DFT results

wurtzite InN (P63mc), +1.5% uniaxial strain along [1-100] by r²SCAN => a-axis length 3.586 Å, c-axis lattice parameter 5.706 Å, volumetric mass density 6.802 g cm⁻³, average nearest-neighbor distance 2.167 Å, minimum first-shell coordination distance d_min of N 2.167 Å, distance from N to its farthest first-shell neighbor 2.176 Å; vs measured: unstrained InN (P63mc): a = 3.533, c = 5.693 Å (300 K), density 6.81 g/cm³ (298 K)
LN (LiNbO3) (No. 12), ε_[010] = +0.5%, uniaxial by PBE0@PBE => calculated lowest direct bandgap 6.454 eV; vs measured: unstrained LiNbO3 (R3c): smallest direct gap 3.8 eV (single crystal, optical absorption)
1T-tin(IV) selenide (No. 164) by rev-vdW-DF2 => single-crystal elastic constant C33 27.52 GPa, single-crystal elastic constant C44 9.54 GPa, Poisson's ratio from the Hill-averaged bulk and shear moduli 0.269
WMoTe4 (P-6m2) by GLLB-SC => electron effective mass 0.47 m0